ThTlTe2Br (P21/m), (010) surface, 8.9 Å film
functional: N12
IP: 5.04 eV

(101) MgIn2Po4 surface (I-42m, no. 121), 17.1 Å film
functional: r2SCAN+D3(BJ)-ATM
IP: 5.13 eV

(11-20) CsLaTe2 surface (R-3m, no. 166), 14.1 Å film
functional: r2SCAN+D3(BJ)-ATM
IP: 4.34 eV

(001) KAuS3 surface (C2/c, no. 15), 3.4 Å film
functional: PBEsol
IP: 5.08 eV

PdSeO3 (C2/m, no. 12), 2D sheet, 1 layer
functional: rVV10
IP: 4.84 eV

In2Ga3P2Sb3 (Cm), (010) surface, 4.2 Å film
functional: r2SCAN
IP: 5.26 eV

CdHg4SeTe4 (Imm2), (010) surface, 9.1 Å film
functional: TM
IP: 5.07 eV

Hf2SSe3 (P21/m), sheet, 1 layer
functional: LDA
IP: 5.89 eV

Sb3AsS6, Se-for-S substitution (SeS) (site 4 of 6) in a sheet, 1 in 18
functional: HSE06
remark: doubtful: it relaxed to a cell whose proportions differ from the given one's by over 8%
IP: 6.03 eV

HfPt2S6 (R-3), sheet, 2 layers
functional: rVV10
IP: 6.24 eV

RaCoN3 (C2/m), (010) surface, 8.9 Å film
functional: HISS
IP: 2.72 eV

(100) Rb2VCl3F surface (Immm, no. 71), 8.4 Å film
functional: r2SCAN
remark: not the ground state
IP: 2.86 eV

(010) double perovskite La2ZnPtO6 surface, 11.4 Å film
functional: PBEsol
IP: 5.21 eV

SiSn (P-3m1), (10-10) surface, 3.7 Å film, hydrogen-capped
functional: r2SCAN
IP: 5.03 eV

(110) Pb2Sn2S3Se surface (P4mm, no. 99), 11.7 Å film
functional: HISS+SOC
IP: 4.95 eV

Mo2S2SeTe, sheet
functional: HISS
remark: doubtful
IP: 5.58 eV